| Formula | System | Functional | Remark | Result |
|---|---|---|---|---|
| isolated Li atom on defective free-standing ML 1T-HfS2 (one V_S, upper S sublayer) | where it lands from above, in a periodic sheet of 47 atoms | HSE06+rVV10 on r2SCAN+rVV10 geometries | the spin state depends on the k-mesh | highest occupied molecular orbital (HOMO) energy with respect to the vacuum on the atom's side of the sheet -4.79 eV; lowest unoccupied level relative to vacuum on the atom side -4.53 eV |
| clean Cu(111) vs. amorphous HfO2 with 6.7 OH/nm² | initial uptake of trichloro(cyclopentadienyl)hafnium after the inhibitor (dimethylamino)trimethylsilane (100 Pa; a full layer wherever it stays), precursor at 10 Pa | transition-state theory on rev-vdW-DF2//r2SCAN+rVV10 (no better than guessing on published processes) | this method missed its lab check on sticking probabilities; first steps on ideal surfaces, not a film's selectivity; one patch of a glass that a learned potential made; the limits are for a further step that takes 1 s or no time; this approach missed its lab check on selectivity; uptake on HfO2 is rough | lower limit of log10 r_uptake(Cu(111)) − log10 r_uptake(HfO2) at 150 °C -0.5; lower limit of log10 r_uptake(Cu(111)) − log10 r_uptake(HfO2) at 250 °C -2.6; maximum log10 ratio of uptake rates, Cu(111) over HfO2, at 150 °C (upper bound) 9.1; maximum log10 ratio of uptake rates, Cu(111) over HfO2, at 250 °C (upper bound) 7.9 |